Q: What does RPBE give for a single W adatom on Cu(110) (remark: the same calculation in r2SCAN+rVV10 missed its lab check on barriers; the adatom is metastable, as it's lower once it enters or rearranges the surface; functionals disagree on its spin)?
A: The minimum activation energy for surface diffusion by hopping is 0.065 eV, the hopping barrier in the direction with the second-lowest diffusion barrier is 1.617 eV and the adatom–substrate atom exchange barrier is 0.065 eV.

Q: What does r²SCAN+rVV10 give for an isolated Rh adatom on Rh(111) with 0.25 ML of Cr substituted into the surface layer (remark: not checked against measurements; the program warned about an electronic state; the added element's arrangement is assumed)?
A: The minimum activation energy for surface diffusion by hopping is 0.209 eV.